First-principles data

PBEsol0 run on Sc7NiCl12 (R-3) (remark: doubtful) finished: calculated widest band gap in the vicinity of the Fermi level = 1.775 eV, calculated electronic gap between occupied and empty levels = 1.775 eV
PBEsol run on Cs3IrF6 (C2/m), point defect F_{i}^{0}, 30-atom supercell, referenced to the pure elements finished: defect formation energy = -2.3 eV
PBEsol run on Ti2Ru4PtAl3 (R3m), neutral Pt-on-Ru antisite (site 2 of 4), 30-atom cell, from the pure elements finished: defect formation energy = -0.9 eV
HSE06 run on ordered In0.6Al0.4As0.8Sb0.2 (Imm2) finished: calculated lowest direct band-gap energy E_dir = 0.893 eV
HSE06 run on Sr2TaNb4O9 (P4/mmm), point defect Se_{O} (next to 2 Ta), site fraction 1/18 finished: electronic density of states near the Fermi level (within about 0.4 eV) = 0.146 states/eV per atom
SOGGA run on AgZn4 (I4/mmm), point defect Vac_{Zn}^{0} (next to 12 Zn), periodic cell with 25 atoms finished: electronic density of states near the Fermi level (within about 0.4 eV) = 0.271 states/eV per atom
r²SCAN+D3(BJ) run on HfSbS4 (C2/m), ultrathin sheet, N = 2 layers finished: electronic density of states near the Fermi level (within about 0.2 eV) = 0.302 states/eV per atom
PBEsol run on YSc4 (I4/m) finished: average volume per atom = 25 Å³ per atom
HSE06 run on Y8BTe4S3 (R-3m), point defect Se_{S}, site fraction 1/6 finished: electronic density of states near the Fermi level (within about 0.4 eV) = 0.269 states/eV per atom
optPBE-vdW run on BaCuSn (110) surface (C2/m), 16.6 Å thick layer finished: WF = 2.9 eV
PBEsol run on SrLaFeSnO6 (Pc), point defect Sb_{Sn}, site fraction 1/4 (remark: not the ground state) finished: energy of substitution = 0.6 eV
PBEsol run on Na3TeF (Pm-3m) finished: calculated widest band gap in the vicinity of the Fermi level = 2.166 eV, calculated electronic gap between occupied and empty levels = 2.166 eV
LDA run on NaCl-type neptunium monoselenide (110) surface, 10.1 Å thick layer finished: net magnetic moment μ = 2.2 μB/atom
PBEsol run on Y4TeSe2 (R-3m), point defect Vac_{Se}^{0}, periodic cell with 28 atoms finished: electronic density of states near the Fermi level (within about 0.4 eV) = 0.684 states/eV per atom
HSE06 run on Ba2HgPSb (P21/m) finished: lattice parameter a = 8.074 Å, b = 4.702 Å, c-axis lattice parameter = 9.919 Å, calculated density = 5.788 g/cc, avg. NN distance r_NN = 2.806 Å, lattice angle β of the conventional cell = 106.9 deg
HSE06 run on ordered Zn0.2Cd0.4Hg0.4Se0.4Te0.6 (Cm) finished: Cd–neighbour distance averaged over the 4 closest atoms = 2.800 Å, Zn–neighbour distance averaged over the 4 closest atoms = 2.591 Å